First-principles data

According to r2SCAN, titanium orthosilicate (TiSiO4) (space group I4_1md, #109) has a hole eff. mass (directional harmonic avg.) of 1.624 m₀. At the r2SCAN level, SrSnS2 (space group P2_1/c, #14) shows a hole eff. mass (directional harmonic avg.) of 0.306 m₀. According to PBEsol, Pb2GaNbO6 (space group P4/mmm, #123) (-0.5% (100) biaxial strain) has a hole eff. mass (directional harmonic avg.) of 0.443 m₀, a strain energy per atom of 0.783 meV per atom and an average in-plane stress (tensile positive) of -1.702 GPa. At the PBE+D3(BJ) level, CuAu-ordered GaAlAs2 (space group P-4m2) (-1.5% uniaxial strain along [100]) shows a hole eff. mass (directional harmonic avg.) of 0.176 m₀. At the WC level, halite (table salt) shows a hole eff. mass (directional harmonic avg.) of 1.253 m₀. At the r2SCAN level, Y4AlGaN6 (space group Cm) (on the lattice of In4AlGaN6) (remark: doubtful) shows a hole eff. mass (directional harmonic avg.) of 1.976 m₀. Measurements on unstrained SiC (4H, P63mc) find a hole mass of 1 m_e (density-of-states). At the PBE level, 4H-silicon carbide (-2.4% (0001) biaxial strain) shows a hole eff. mass (directional harmonic avg.) of 0.739 m₀. According to revPBE+D3(BJ), Mg5ZnO6 (space group C2/m) (remark: doubtful) has a hole eff. mass (directional harmonic avg.) of 2.161 m₀. At the PBE+D3(BJ) level, vanadium(II) bromide (VBr2) (space group P-3m1, #164) (keeping the VI2 lattice) (remark: doubtful) shows a hole eff. mass (directional harmonic avg.) of 3.685 m₀. At the PBE level, ScGa2AlN4 (space group Pm) (-1% uniaxial strain along [010]) (remark: doubtful) shows a hole eff. mass (directional harmonic avg.) of 0.591 m₀. At the r2SCAN level, ScPb2NbO6 (space group Pmm2, #25) (remark: doubtful) shows a hole eff. mass (directional harmonic avg.) of 0.629 m₀. At the GLLB-SC level, Zn3SSe2 (space group Cmc2_1, #36) (ε_biax = -4.5% in the (100) plane, all other strains zero) shows a hole eff. mass (directional harmonic avg.) of 0.377 m₀. According to LDA, TiSi3O8 (space group P3m1, #156) (ε_biax = +4.5% in the (10-10) plane, all other strains zero) has a hole eff. mass (directional harmonic avg.) of 1.488 m₀. At the PBEsol level, CdZn5S3Se3 (space group Cm) (-1% biaxial strain in the (001) plane) shows a hole eff. mass (directional harmonic avg.) of 0.323 m₀, a strain energy per atom of 1.543 meV per atom and an average in-plane stress (tensile positive) of -1.023 GPa. At the r2SCAN level, rutile zinc difluoride (space group P4_2/mnm, #136) (uniaxial strain ε = +1.5% along [001]) (remark: doubtful) shows a hole eff. mass (directional harmonic avg.) of 1.699 m₀. According to PBEsol, Zr2GeO6 (space group Immm) (remark: doubtful) has a hole eff. mass (directional harmonic avg.) of 1.062 m₀.